First-principles data

Formula; Space group; Theory; Result
La2GeBr2; R-3m, #166; rev-vdW-DF2; B0 25 GPa
VPtSe2Te2; P2/m, #10; rev-vdW-DF2; "average DOS within approximately ±0.2 eV of the Fermi level 0.592 states/eV per atom; spin polarization near EF 45.22 %; largest local spin magnetic moment μ_spin 1.485 μB"